First-principles data

r2SCAN+rVV10 shifted to the HSE06 gap run on C₉H₁₉NO₇ (P1) finished: energy at which direct absorption first reaches 1 per micrometre = 6.62 eV, calculated energy difference ΔE (absorption onset minus band gap) = 0.06 eV, energy at which direct absorption first reaches 10 per micrometre = 6.78 eV, absorption coefficient at 589 nm from direct transitions = 0.00 per μm, ideal solar cell efficiency η (thickness L = 0.5 μm, direct absorption) = 0.0 %
r2SCAN run on PdSnSe (Pca2₁) finished: ρλ figure of merit along the worst transport axis = 451 ×10⁻¹⁶ Ω m²
r2SCAN run on BaCaSn₆ (P6̄m2) finished: 5p orbital population per Ba atom (occupied states) = 5.9, occupied Ba 5p band center relative to the Fermi level = -13.93 eV, 5s orbital population per Sn atom (occupied states) = 1.7, occupied Sn 5s band center relative to the Fermi level = -6.86 eV, 5p orbital population per Sn atom (occupied states) = 2.7, occupied Sn 5p band center relative to the Fermi level = -2.83 eV
r2SCAN run on Ca₃La₂Ge₄ (P2₁/c) finished: 5d orbital population per La atom (occupied states) = 2.1, lanthanum 5d band centre (filled states only, valence band top at zero) = -1.89 eV, 4f orbital population per La atom (occupied states) = 0.2, lanthanum 4f band centre (filled states only, valence band top at zero) = -1.09 eV, 4s orbital population per Ge atom (occupied states) = 1.5, germanium 4s band centre (filled states only, valence band top at zero) = -7.86 eV
HSE06 run on Y3ScS4 (Cmmm) finished: calculated band-gap energy = 0.0 eV
r2SCAN run on Bi₃W₂SbO₁₂ (P1) finished: elastic modulus c45 = -0.5 GPa, elastic modulus c46 = -2.5 GPa, elastic modulus c56 = -2.6 GPa
r2SCAN+U run on MgCoSnO4 (Imma) finished: 3d orbital population per Co atom (occupied states) = 7.2, cobalt 3d band centre (filled states only, valence band top at zero) = -2.44 eV, 5s orbital population per Sn atom (occupied states) = 0.6, tin 5s band centre (filled states only, valence band top at zero) = -7.22 eV, 5p orbital population per Sn atom (occupied states) = 0.9, tin 5p band centre (filled states only, valence band top at zero) = -4.91 eV
r2SCAN run on LaIrAuSn₂ (P2₁/m) finished: ρλ figure of merit along the worst transport axis = 27.5 ×10⁻¹⁶ Ω m²
HSE06 run on AgPu(PO₄)₂ (P1̄) finished: calculated smallest valence-to-conduction band separation at the same k-point = 2.36 eV
r2SCAN run on Ca3Rh2Au (P4/mmm) finished: main component Vzz of the EFG tensor at Rh = 2.26 ×10²¹ V/m², ηQ(Rh) = 0.00
r2SCAN run on Hf₄Ni₂Ga₅ (P2/m) finished: average interband ε₂ between 800 and 2500 nm = 38
r2SCAN+rVV10 run on Cs₃Ce₃MnS₈ (R3̄m) finished: Mn–S nearest-neighbor distance = 2.69 Å, Ce–S nearest-neighbor distance = 2.76 Å, Cs–S nearest-neighbor distance = 3.45 Å
r2SCAN+rVV10 shifted to the HSE06 gap run on CsK₂TcBr₈ (P2/m) finished: index of refraction along a at a wavelength of 589 nm = 0.05, refractive index at 589 nm normal to the ab plane = 2.14, refractive index n along [010] at λ = 589 nm = 2.21
r2SCAN run on CeAu₄Zn₂ (I4/mmm) finished: formation energy per atom = -0.5 eV per atom
r2SCAN+rVV10 run on NaInP₂S₆ (Fdd2) finished: formation energy relative to the convex hull = 0.0 meV/atom, cohesive energy = 3.58 eV per atom, volumetric mass density = 2.64 g/cm3
HSE06 run on Cs₃Bi₂PuTe₆ (C2/m) finished: calculated smallest valence-to-conduction band separation at the same k-point = 2.23 eV
r2SCAN+rVV10 shifted to the HSE06 gap run on C₁₈H₂₀Br₂N₄O₆ (P1̄) finished: index of refraction at 53° to the a-axis for a wavelength of 589 nm = 1.51, index of refraction at 37° to the a-axis for a wavelength of 589 nm = 1.81, n(589 nm) at 24° from the b axis = 2.01
r2SCAN+U run on CoGa₂O₄ (Imma) finished: mean Co Bader volume = 8.5 Å³, mean Ga Bader volume = 7.9 Å³, mean O Bader volume = 11.9 Å³
HSE06 run on TlMoO2(PO4) (Fddd) finished: calculated smallest valence-to-conduction band separation at the same k-point = 3.91 eV, calculated band gap including spin-orbit coupling = 3.82 eV, calculated minimum direct band gap with spin-orbit coupling = 3.89 eV
r2SCAN run on Mg₈Ni₂In₃ (Cmmm) finished: L* value = 87, CIE 1976 a* coordinate = 0.00, CIELAB yellow-blue coordinate b* = 0.00, C* value in CIELAB color space = 0.00
r2SCAN shifted to the HSE06 gap run on AgSnF₅ (C2/c) finished: long-wavelength index of refraction = 1.50, ε_inf = 2.26, 589 nm refractive index = 1.52, long-wavelength refractive-index anisotropy = 0.049, optical birefringence at 589 nm = 0.060, Abbe number Vd = 35
r2SCAN+rVV10 run on Tl3OAt (P63/mmc) finished: formation energy per atom = -0.7 eV per atom
r2SCAN+U run on BaCo₂(PO₄)₂ (R3̄) finished: magnitude of e²qQ/h at the Co site = 108 MHz, highest nuclear quadrupole resonance frequency of cobalt = 23.2 MHz, main component Vzz of the EFG tensor at P = -2.69 ×10²¹ V/m², ηQ(P) = 0.00
r2SCAN run on Hf3V4P4 (Immm) finished: ρλ figure of merit along the worst transport axis = 27.1 ×10⁻¹⁶ Ω m²